Computed values

We ran detailed balance with unit sticking on r²SCAN+rVV10//rev-vdW-DF2 on HMe-amd adsorbed on Rh(111) (HMe-amd: N,N'-dimethylacetamidine) (remark: the same calculation in rev-vdW-DF2 missed its lab check on binding energies; the slab's lower magnetic state isn't used) and found that its log10 k_des (s⁻¹) at 200 °C is -4.9, its log10 k_des (s⁻¹) at 300 °C is -0.6 and its log10 k_des (s⁻¹) at 400 °C is 2.4.
When iridium (Fm-3m) (constant hydrostatic P = −2 GPa, tension ∥ [111], other σ_ij relaxed, σ and ε referenced to the state under P alone) is calculated with r²SCAN (remark: past the first instability in r2SCAN), the ε_trans along [1-10] at ε_axial = +22.5% is -3.1 %.
When polar orthorhombic ZrO2 whose cation sites are 6.25% Y and 3.12% Si, with 1.56% of the O sites vacant to compensate (no applied stress, one quasirandom Zr29Y2SiO63 supercell, single-domain homogeneous reversal by way of the T phase (P4_2/nmc)) is calculated with r²SCAN+rVV10 (remark: this method missed its lab check; real films switch at far lower fields), the intrinsic coercive field from the maximum slope of the switching path, forward is 13.8 MV/cm and the backward intrinsic coercive field (maximum-slope estimate from the switching path) is 11.0 MV/cm.
When CaNiGe (P4/nmm) (r2SCAN structure) is calculated with r²SCAN+SOC + Boltzmann transport with a constant mean free path (remark: the same calculation in r2SCAN missed its lab check; so anisotropic that a polycrystal's value can lie far from the mean), the normal Hall coefficient at 295 K (low field along a, negative for n-type conduction) is 1.01 ×10⁻¹⁰ m³/C, the ordinary weak-field Hall coefficient at 295 K with the field along the c axis (negative for electron-like carriers) is 1.09 ×10⁻¹⁰ m³/C and the direction-averaged initial slope dρ_H/dB of the ordinary Hall resistivity at 295 K (negative if electron-like) is 1.04 ×10⁻¹⁰ m³/C.